Compound & Space group & Case & Method & Remark & Result \\
\hline
wet-etch reaction in which aqueous OH⁻ breaks the Ge-Ge bond of germanium modeled as a Ge(GeH$_3$)(OH)$_2$-GeH$_3$ cluster & - & 6 further explicit waters, etchant at 1 mol/L, associative path & ωB97M-V/C-PCM//B3LYP-D4 & this method missed its lab check & Gibbs energy of the product complex relative to the separated reactants (25 °C) -16.4 kJ/mol \\
HfO$_2$/SiO$_2$ gate stack on Si(110) & - & Si atom (bonded to 4 O at 1.58 to 1.68 Å; 2.8 Å from the defect's centre; 1.5 Å into the amorphous SiO2 from the SiO2/HfO2 interface nearest the channel's upper face) at an O vacancy (charge +2; 0.6 Å into the amorphous SiO2 from the SiO2/HfO2 interface nearest the channel's upper face) in a stack & PBEsol ΔSCF on HSE06 geometries & atoms' shifts narrowly missed their lab check; one small model of the interface; includes a wider rearrangement of the stack; the frozen core made Si's shifts 12% too large in test molecules & core-level Si 2p binding-energy shift (relative to the same atom without the defect) 1.01 eV; initial-state part of the Si 2p shift (relative to the same atom without the defect) 0.99 eV; final-state (screening) part of the Si 2p shift (relative to the same atom without the defect) 0.02 eV \\
baddeleyite (zirconia) & - & $\mathrm{C_{O}}$–$\mathrm{Sr_{Zr}}$ complex, charge -2, at a 4-fold site of O, C1 symmetry, atom: the defect's C, with 1 O, 3 Zr and 1 Sr as neighbours & r²SCAN & the structure may be metastable in r2SCAN & single-atom (Einstein) wavenumber (stiffest axis, with all other atoms held) 828 cm-1; single-atom (Einstein) wavenumber (middle axis, with all other atoms held) 607 cm-1; single-atom (Einstein) wavenumber (softest axis, with all other atoms held) 496 cm-1 \\
bare Cu(111) surface & - & one impact of a neutral 25 eV O atom, incident along the normal, on a line that passes 0.71 Å from Cu at the top and 1.90 Å from Cu at the top, slab at 0 K, at the moment of the greatest force on the projectile & r2SCAN molecular dynamics & one trajectory, not a mean & force on the projectile 80.1 eV/Å; distance from the projectile to the nearest Cu atom 1.15 Å; depth of the projectile (below the host's highest atom, negative above it) -0.77 Å \\
clean ZrN(100) surface & - & ordered monolayer of the amine C8H19N (R-NH2 → RNH2*, R = octyl), 3.18 molecules per nm², 1 per cell & rev-vdW-DF2 & not checked against measurements & reaction energy per molecule (from the uncoated surface and the gas, negative if favourable) -1.59 eV; reaction energy per area (from the uncoated surface and the gas, negative if favourable) -5.1 eV/nm²; work function of the uncoated surface 2.73 eV \\
acid hydrolysis of the Ge–O bond in the GeO$_2$ cluster model Ge(OH)$_3$-OGe(OH)$_3$ by aqueous H$_3$O⁺ & - & no further explicit waters, etchant at 1 mol/L, associative path & r2SCAN-D4/SMD//B3LYP-D4 & this method missed its lab check; the change with temperature is unreliable; with so few waters the barrier may be far off & log10 of the Eyring rate per bond in s⁻¹ (80 °C, 1 mol/L of etchant) 3.6; log10 of the Eyring rate per bond in s⁻¹ (160 °C, 1 mol/L of etchant) 5.3 \\
aqueous [Bi(C2H4NO2)2(H2O)3]⁺ & - & roughly pentagonal bipyramidal, singlet, ligand bound by 2 amine N and 2 carboxyl O; ligand, in any protonation state: glycinate & B3LYP-D4/C-PCM with no outer waters & - & highest harmonic wavenumber 3837 cm-1 \\
amorphous In-Zn oxide (In:Zn = 5:1) & - & In atom (neighbours O at 2.07, 2.10, 2.12, 2.14 and 2.19 Å; nearest metal In at 3.14 Å; 2.56 Å from the defect) at interstitial H (charge +1; as a hydroxyl; nearest metals Zn at 2.5 Å, In at 2.6 Å, In at 2.6 Å, In at 3.0 Å and Zn at 3.2 Å) & r²SCAN & not checked against measurements; a learned potential made the glass; without the cell's charged background, about 0.2 eV higher per unit of positive charge; with the core hole its sign may differ & initial-state In 1s binding-energy shift (relative to its element's mean in the defect-free film) 0.14 eV; initial-state In 1s binding-energy shift (relative to the same atom without the defect) 0.39 eV \\
unsaturated bond on a C atom bonded to three Si atoms, close to the interface of SiO$_2$ on the polar faces of 4H-SiC, model 3 & - & 0.8 Å into the 4H-SiC from interface 2, the C face, (000-1), of 4H-SiC against SiO2, total charge 0, reaction: C-H → bare C + H on a nearby anion & HSE & one path at one site in one model; the end is hardly a minimum; this method missed its lab check & reverse barrier 0.03 eV; reaction energy (final less initial state) 2.96 eV \\
reaction Zr(CH3O)(MeCp)* → Zr(MeCp)* + CH3O* on Al-terminated D023-ZrAl3(110) & - & - & harmonic transition-state theory on rev-vdW-DF2 & this method missed its lab check on barriers & log10 of the forward rate constant in s⁻¹ (200 °C) 4.3; log10 of the forward rate constant in s⁻¹ (300 °C) 5.8; log10 of the forward rate constant in s⁻¹ (400 °C) 6.9; log10 of the backward rate constant in s⁻¹ (300 °C, per site at unit coverages) 4.5 \\
surface reaction CO(ads) → C(ads) + O(ads) on Mo(321) with CO preadsorbed at a coverage of 9.0 nm⁻² & - & 1.11 nm² cell & harmonic transition-state theory on r2SCAN+rVV10//rev-vdW-DF2 & the same calculation in rev-vdW-DF2 missed its lab check on clean surfaces' barriers; the surface itself rearranges; the layer rearranges into a lower form than its reference; the layer has a lower arrangement that the search missed; counts from the reactant's rearranged layer; the search may have missed a lower arrangement of the layer; no saddle was found on the path & log10 of the forward rate constant in s⁻¹ (200 °C) 12.9; log10 of the forward rate constant in s⁻¹ (300 °C) 13.0; log10 of the forward rate constant in s⁻¹ (400 °C) 13.1 \\
pristine Au(111) & - & ordered monolayer of the amine C4H11N (R-NH2 → RNH2*, R = butyl), 4.58 molecules per nm², 1 per cell & optB88-vdW on rev-vdW-DF2 geometries & not checked against measurements; noisy by about 0.05 eV; without the herringbone reconstruction & work function of the uncoated surface 5.46 eV \\
ordered Hf$_{0.5}$Zr$_{0.5}$O$_2$ & #7 & $\mathrm{Si_{Hf}}$, net spin 1 μB at charge +1 and 0 μB at charge 0 & r²SCAN & it has rearranged away from the named sites; such values missed their lab check & effective phonon energy (charge +1, along the +1/0 configuration coordinate) 27 meV; relaxation energy (charge 0, from the geometry of charge +1) 1.40 eV; Huang Rhys factor (charge 0, from the geometry of charge +1) 43; effective phonon energy (charge 0, along the +1/0 configuration coordinate) 28 meV; emission width at 0 K (electron capture at charge +1) 0.59 eV \\
(2×1)-reconstructed Si(100) surface with each dimer atom capped by one F & - & C atom (bonded to 3 H and N; C-N 1.47 Å; one of 2 alike) of intact adsorbed ZrCp(NMe2)3, coverage 0.85 per nm² & r2SCAN ΔSCF on r2SCAN+rVV10 geometries & its lab check passed, but had no case like this; at best metastable, as a reacted form is lower & core-level C 1s binding energy (from the vacuum level of the adsorbate-free surface, calibrated to one measured line) 291.33 eV \\
OH-terminated α-cristobalite SiO$_2$(101) with 4.9 OH nm⁻² as single silanols & - & reaction Zn-O-H* + Sn(NMe2)4 → Zn-O-Sn(NMe2)3* + HNMe2 (next cycle's ligand exchange; following O-H* + ZnMe2 → O-ZnMe* + CH4 and then O-ZnMe* + H2O → O-Zn(OH)* + CH4; the grafted Zn is bonded to one O and one OH of the surface), 1.63 nm² cell & RPBE//r2SCAN+rVV10 & r2SCAN+rVV10 missed its lab check on barriers; the barrier may be largely the molecule's release from another site & activation barrier (from the adsorbed state) 0.14 eV; transition-state energy (relative to the separated reactants) -0.06 eV; reverse barrier (from the adsorbed products) 0.52 eV; overall barrier (largest rise from any state to a later one, desorption included) 0.14 eV \\
Ga-Zn-O in the amorphous phase (Ga:Zn at. ratio 5:1) & - & O atom (neighbours Ga at 1.85 Å (which has 4 O), Ga at 1.92 Å (4 O), Ga at 1.99 Å (4 O); 2.22 Å from the defect) at an O vacancy (charge +2; the missing O was bonded to 4 Ga; nearest metals Ga at 1.9 Å, Ga at 2.1 Å, Ga at 2.2 Å, Ga at 2.4 Å and Ga at 3.6 Å) & r2SCAN with a full core hole & such values missed their lab check; a learned potential made the glass & shift of the onset of the O K-edge absorption (relative to the same atom without the defect) 0.12 eV; shift of the centroid of the O K-edge absorption (relative to the same atom without the defect) -0.51 eV \\
the reaction Al(C2H5)(hfac)* → Al(hfac)* + C2H5* on Al/Cu-terminated η2-CuAl(001) (axes b < c < a) & - & hfac: hexafluoroacetylacetonate & rev-vdW-DF2 & - & Al-C distance in the transition state (breaking bond) 2.26 Å; magnitude of the transition state's imaginary frequency (rigid slab) 181 cm-1; net Bader charge on the adsorbate in the transition state -1.36 e; zero-point correction to the forward barrier -0.06 eV \\
TiO adsorbed on N/Ti-terminated TiN(100) & - & - & RPBE//rev-vdW-DF2 & the same calculation in rev-vdW-DF2 missed its lab check & formation energy (against Ti(s), H2O(g) and H2(g)) -0.19 eV \\
antipolar orthorhombic (Pbca) ZrO2 with Y on 6.25% of the cation sites and V on 6.25% of the cation sites & - & stress-free, one quasi-random Zr28Y2V2O64 cell & GGA-PBEsol & not checked against measurements & shortest edge of the pseudocubic cell 5.016 Å; middle edge of the pseudocubic cell 5.071 Å; longest edge of the pseudocubic cell 5.237 Å \\
a regular Si-O bond near the interface of SiO2 on Si0.75Ge0.25(001) strained to Si & - & 0.6 Å into the Si0.75Ge0.25 from interface 1, total charge 0, reaction: Si-O + NH3 → Si-NH2 + H-O & HSE & one path at one site in one model; the bonds that change differ from those named; not checked against measurements & forward barrier 1.76 eV; reverse barrier 0.24 eV; reaction energy (final less initial state) 1.52 eV \\
α-Ga2O3 (R-3c) with Ce on 3.12% of the Ga sites (1.3×10²¹ cm⁻³) & - & periodic array of neutral dopants, at the undoped r2SCAN lattice, no spin-orbit coupling & r²SCAN & not checked against measurements; dopant states pin the Fermi level, so the carrier count is an estimate; the valence band edge is ill-defined & theoretical mean energy of the minority-spin impurity band in the gap (above the valence band edge) 0.18 eV; theoretical bottom of the minority-spin impurity band in the gap (above the valence band edge) 0.03 eV; theoretical top of the minority-spin impurity band in the gap (above the valence band edge) 0.27 eV; filling of the minority-spin impurity band in the gap 100 %; share on Ce of the minority-spin impurity band in the gap 7 %; share on Ce's neighbors of the minority-spin impurity band in the gap 45 % \\
ordered In$_{0.5}$Al$_{0.5}$P & #115 & $\mathrm{Mo_{In}}$ & DD-RSH-CAM & - & emission width at 300 K (electron capture at charge +1) 0.29 eV \\
bare rutile GeO2(110) & - & ordered monolayer of the phosphonic acid C6H7O3P (R-PO(OH)2 → RPO3H* + H*, R = phenyl, H* on a surface anion), 2.8 molecules per nm², 1 per cell & optB88-vdW on rev-vdW-DF2 geometries & this kind of calculation missed its lab check; sensitive to the slab's thickness; such changes were mostly too negative & change in work function on coating (the step in the vacuum level, with no band bending) -2.57 eV \\
amorphous indium gallium zinc oxide with an atomic ratio of In:Ga:Zn = 2:1:3 & - & O atom (bonded to 1 Ga and 2 Zn at 1.81 to 1.98 Å), defect-free, quenched sample 7 & r2SCAN with semicore states & such values missed their lab check; a learned potential made the glass & quadrupole coupling C_Q of ¹⁷O 3.24 MHz \\